Computed values

With DFT (PBE), we obtain for NaLaZrTiO6 (No. 10) a B_0 of 156 GPa.
Calculations on MoCrS2Se2 (No. 156) with MACE-MPA-0+D3(BJ) (machine-learned potential) yield a B_0 of 49 GPa.
With PET-OMat-S (machine-learned potential), we obtain for Ga6PN2As3 (P31m) a B_0 of 81 GPa.
Calculations on ordered Mg0.25Zn0.75I2 (No. 164) with DFT-LDA yield a B_0 of 33 GPa.
With MACE-MPA-0+D3(BJ) (machine-learned potential), we obtain for ScGaAl2O6 (R3) a B_0 of 211 GPa.
Calculations on NbTe4 (P4/mcc) with DFT (PBE) yield a B_0 of 33 GPa.
With PET-MAD-S 1.6 (machine-learned potential), we obtain for zinc germanium nitride (No. 160) a B_0 of 160 GPa.
With PET-OMat-S+D3(BJ) (machine-learned potential), we obtain for ordered Sn0.5Ge0.5S2 (No. 10) a B_0 of 39 GPa.
Calculations on Ta3Al3C5 (Cm) with MACE-MPA-0 (machine-learned potential) yield a B_0 of 199 GPa.
With GFN1-xTB (tight binding), we obtain for Sn5SiGe6 (P31m) a B_0 of 68 GPa.
With MACE-MPA-0 (machine-learned potential), we obtain for Al2GaN3 (No. 36) a B_0 of 174 GPa.
With PET-OMAD-S (machine-learned potential), we obtain for Ti3Mo3C4Si2 (No. 156) a B_0 of 210 GPa.